At the PET-MAD-S 1.6 (machine-learned potential) level, As substituting for S (next to 2 In, 3 Na and 1 Tl) in Na2TlInS4 (P2/m) (1 in 16) shows an energy of substitution of 2.39 eV. At the DFT-r2SCAN level, the neutral As vacancy (VAs) (site 3 of 5) in In2Ga4PAs5 (#8) (36-atom cell, chemical potentials of the pure elements) shows an E_form of 3.90 eV. According to DFT-HSE06, the neutral Sr vacancy (VSr) in SrRhGe3 (#107) (25-atom supercell) has a density of states N(E) averaged over approximately E_F ± 0.4 eV of 0.398 states/eV per atom. At the optPBE-vdW level, Pt substituting for Co in YCoSn (Pnma) (1 in 8) shows a density of states N(E) averaged over approximately E_F ± 0.4 eV of 0.870 states/eV per atom, a spin polarization near the Fermi level of -7.98 %, a total spin moment per cell of 2.982 Bohr magnetons and a maximum atom-resolved spin moment of 0.604 Bohr magnetons.